Calculated properties

crystal & space group & case & functional & remark & result \\
\hline
MgSb$_{2}$F$_{8}$ & C2/m & - & r2SCAN+rVV10 & has imaginary modes; without LO-TO splitting & highest Γ-point phonon frequency 570 1/cm \\
epsilon-Zn(OH)$_{2}$ & - & - & r²SCAN & - & largest ω$_{LO}$ among the polar modes 3417 1/cm \\
Mg$_{2}$SnSiAs$_{4}$ & I$\bar{4}$ & - & r2SCAN+rVV10 & - & phonon cut-off frequency ν$_{max}$ 401 1/cm; highest Γ-point LO phonon wavenumber 397 1/cm; centroid of the phonon DOS 202 1/cm; Debye temperature from the mean lattice vibrational frequency 387 K; width of the widest forbidden frequency range between phonon bands 56 1/cm; phonon zero-point energy E$_{ZP}$ 37.6 meV per atom \\
IrF$_{3}$ & R$\bar{3}$c & conduction-band electrons & r2SCAN+SOC & The undoped crystal's own electrons and holes change the coefficient by 10 μV/K or more up to 10¹⁸ per cm³ at 900 K, and the second set's often at heavier doping and lower temperature too. Those values hang on the gap, and on giving electrons and holes the same relaxation time. r2SCAN usually makes a gap too narrow. HSE06 gives these bands a gap of 3.11 eV & thermopower at 300 K for a doping level of 1e+18 cm⁻³ -800 uV/K; thermopower at 300 K for a doping level of 1e+19 cm⁻³ -602 uV/K; thermopower at 300 K for a doping level of 1e+20 cm⁻³ -404 uV/K; thermopower at 300 K for a doping level of 1e+21 cm⁻³ -211 uV/K \\
Sn(SCN)F & Pnma & - & r2SCAN+rVV10 & - & Δa/a (%) per 1% ΔV/V 0.02; relative change in lattice constant b (%) for a volume expansion of 1% 0.19; percentage change in lattice constant c for a volume change of 1% 0.79 \\
FeAuF$_{6}$ & R$\bar{3}$ & at 300 kelvin & r2SCAN+U & - & lattice component of thermal conductivity (κ$_{l}$) 6.2 W/mK; lattice contribution to thermal conductivity in the isotopically pure limit 6.2 W/mK; κ$_{ph}$ with boundary scattering for 100 nm grains 4.5 W/mK; thermal diffusivity due to phonons 2.4 mm²/s; isochoric volumetric heat capacity 2.63 MJ/(m³ K); anharmonic linewidth/frequency (heat-capacity-weighted, %) 3.0 \\
RbSc5Te8 & C2/m & - & r2SCAN+SOC & The undoped crystal's own electrons and holes change the coefficient by 10 μV/K or more up to 10¹⁹ per cm³ at 600 K and up to 10¹⁹ at 900 K, and the second set's often at heavier doping and lower temperature too. Those values hang on the gap, and on giving electrons and holes the same relaxation time. r2SCAN usually makes a gap too narrow. HSE06 gives these bands a gap of 0.71 eV & undoped electrical conductivity over relaxation time at 300 K 0.0019 ×10¹⁸ per Ω m s; undoped electrical conductivity over relaxation time at 600 K 0.18 ×10¹⁸ per Ω m s; undoped electrical conductivity over relaxation time at 900 K 0.99 ×10¹⁸ per Ω m s \\
SrYScTe4 & P2/m & electrons & HSE06+SOC & - & thermopower at 600 K for a doping level of 1e+18 cm⁻³ -555 uV/K; thermopower at 600 K for a doping level of 1e+19 cm⁻³ -360 uV/K; thermopower at 600 K for a doping level of 1e+20 cm⁻³ -187 uV/K; thermopower at 600 K for a doping level of 1e+21 cm⁻³ -71 uV/K \\